{"formula": "WZrS3Se", "sg": "P3m1", "case": "+1.2% biaxial strain in the (0001) plane", "xc": "r²SCAN+D3(BJ)", "E(ε) − E(0) [meV per atom]": 4.227, "mean in-plane stress (negative in compression) [GPa]": 2.718}
{"formula": "magnesium cadmium zinc oxide (Mg2CdZnO4)", "sg": "P3m1, No. 156", "case": "biaxial ε_∥ = +3.6%, (11-20) plane", "xc": "DFT (LDA)", "E(ε) − E(0) [meV per atom]": 17.02, "mean in-plane stress (negative in compression) [GPa]": 6.366}
{"formula": "InGaPSb", "sg": "Pmm2", "case": "-0.8% biaxial strain in the (010) plane", "xc": "PET-MAD-S 1.6 (machine-learned potential)", "E(ε) − E(0) [meV per atom]": 1.216, "mean in-plane stress (negative in compression) [GPa]": -0.898}
{"formula": "CdTe (cadmium(II) telluride)", "case": "biaxial ε_∥ = -1.5%, (001) plane", "xc": "PBEsol+D3", "E(ε) − E(0) [meV per atom]": 2.060, "mean in-plane stress (negative in compression) [GPa]": -0.637}
{"formula": "Ir-Co compound Ir2Co3", "sg": "Immm, No. 71", "case": "biaxial ε_∥ = -0.75%, (001) plane", "xc": "CHGNet 0.3.0 (machine-learned potential)", "E(ε) − E(0) [meV per atom]": 1.421, "mean in-plane stress (negative in compression) [GPa]": -2.569}
{"formula": "ZnCd3O4", "sg": "P-43m", "case": "+0.5% biaxial strain in the (001) plane", "xc": "DFT (PBE)", "E(ε) − E(0) [meV per atom]": 0.106, "mean in-plane stress (negative in compression) [GPa]": 0.253}
{"formula": "CuPt-ordered AsIn2P", "sg": "R3m, No. 160", "case": "under uniaxial strain of +1% in the [0001] direction, other dimensions fixed", "xc": "PBE+D3(BJ)", "E(ε) − E(0) [meV per atom]": 0.925, "uniaxial stress (tension positive) [GPa]": 1.079}
{"formula": "platinum silicide (PtSi4)", "sg": "P4/nbm, No. 125", "case": "ε_[100] = -1.5%, uniaxial", "xc": "DFT (PBE)", "E(ε) − E(0) [meV per atom]": 1.428, "uniaxial stress (tension positive) [GPa]": -1.894}
{"formula": "indium gallium phosphide (InGa2P3)", "sg": "Cmc21, No. 36", "case": "under uniaxial strain of +2% in the [100] direction, other dimensions fixed", "xc": "GFN1-xTB (tight binding)", "E(ε) − E(0) [meV per atom]": 3.450, "uniaxial stress (tension positive) [GPa]": 2.329}
{"formula": "cubic perovskite NbO3Sr", "case": "biaxial ε_∥ = -1.2%, (001) plane", "xc": "WC", "remark": "doubtful: it includes the strain energy of another functional's geometry", "E(ε) − E(0) [meV per atom]": -3.040}
{"formula": "Zr2HfTaGe4", "sg": "Pmmm", "case": "+0.5% biaxial strain in the (010) plane", "xc": "PET-OMAD-S (machine-learned potential)", "E(ε) − E(0) [meV per atom]": 0.904, "mean in-plane stress (negative in compression) [GPa]": 1.595}
{"formula": "Rb2SnF6", "sg": "P-3", "case": "+5.4% shear strain between [0001] and [1-100]", "xc": "DFT (PBE)", "E(ε) − E(0) [meV per atom]": 1.132, "shear component of the stress tensor [GPa]": 0.361}
{"formula": "chromium manganese gallium germanide (CrMn5GaGe)", "sg": "Amm2, No. 38", "case": "+3.6% shear, axes [001] and [010]", "xc": "MACE-MPA-0 (machine-learned potential)", "remark": "doubtful: it relaxed to a cell whose proportions differ from the given one's by over 8%", "E(ε) − E(0) [meV per atom]": 4.995, "shear component of the stress tensor [GPa]": 3.579}
{"formula": "rock-salt AgCl", "sg": "Fm-3m", "case": "+2.25% shear strain between [110] and [001]", "xc": "GFN1-xTB (tight binding)", "E(ε) − E(0) [meV per atom]": 0.085, "shear component of the stress tensor [GPa]": 0.059}
{"formula": "BiNbBr8", "sg": "C2/m", "case": "+1.5% biaxial strain in the (001) plane", "xc": "PBE+D3(BJ)", "E(ε) − E(0) [meV per atom]": 1.203, "mean in-plane stress (negative in compression) [GPa]": 0.438}
{"formula": "yttrium aluminum oxide (YAl3O6)", "sg": "C2/m, No. 12", "case": "(001) biaxial strain, ε_∥ = -3.6%, ε_⊥ = 0", "xc": "DFT (PBE)", "E(ε) − E(0) [meV per atom]": 40.91, "mean in-plane stress (negative in compression) [GPa]": -16.29}